{"compound": "Cu2S4SnZn", "space_group": "I-4", "system": "As(Zn), 1 in 4", "method": "HSE", "remark": "doubtful: it includes the strain energy of another functional's geometry", "substitution energy [eV]": 4.33}
{"compound": "InMg14Sn", "space_group": "P4/mmm", "system": "Ag(Mg) (site 2 of 5), 1 in 28", "method": "GAM", "substitution energy [eV]": -0.17}
{"compound": "In2Te5", "space_group": "P1", "system": "C(In) (site 2 of 2), 1 in 8", "method": "SOGGA", "remark": "doubtful: it includes the strain energy of another functional's geometry", "substitution energy [eV]": 4.50}
{"compound": "BPd2", "space_group": "Pnnm", "system": "Mo(Pd), 1 in 16", "method": "HSE", "substitution energy [eV]": 2.08}